Computed values

Task: estimate the r²SCAN on HSE06 geometries result for the (Sc_Hf–Lu_Hf) defect complex in monoclinic HfO2 (space group #14) (charge -1, spin 1/2, about C1 symmetry, nucleus: O with 1 Sc at 2.10 Å, 1 Hf at 2.20 Å and 1 Lu at 2.24 Å, with the most spin) (remark: this charge is never the stable one).
Answer: ¹⁷O quadrupolar coupling constant C_Q -12.9 MHz and local spin population from Voronoi analysis 0.726 electrons

Q: What does r²SCAN on HSE06 geometries give for the (N_O–Hf_Al) defect complex in alpha-Al2O3 (space group #167) (charge -1, spin 1/2, about C1 symmetry, nucleus: O with 3 Al at 1.81 to 1.94 Å and 1 Hf at 2.07 Å, 2.07 Å from the atom with the most spin)?
A: The ¹⁷O quadrupolar coupling constant C_Q is 2.14 MHz and the local spin population from Voronoi analysis is 0.077 electrons.

Task: estimate the r²SCAN on HSE06 geometries result for Mo_Zr in monoclinic ZrO2 (charge -1, spin 3/2, about C1 symmetry, nucleus: O with 2 Zr at 2.00 to 2.13 Å and 1 Mo at 2.03 Å, 2.03 Å from the atom with the most spin).
Answer: ¹⁷O quadrupolar coupling constant C_Q -1.26 MHz and local spin population from Voronoi analysis 0.089 electrons